1. cubic carbon (C) [#227], substitutional Pt dopant (Pt<sub>C</sub>), charge -1, spin 3/2, about Td symmetry, nucleus: Pt with 4 C at 1.88 Å, part of the defect and with the most spin: r2SCAN on HSE06 geometries (remark: transition-metal guests' couplings missed their lab check; much of the isotropic part may be the PAW potential's error; the orbital term is left out, and may be large; in a test radical the isotropic part was over 25% off the all-electron value) A<sub>iso</sub>(¹⁹⁵Pt) -650 MHz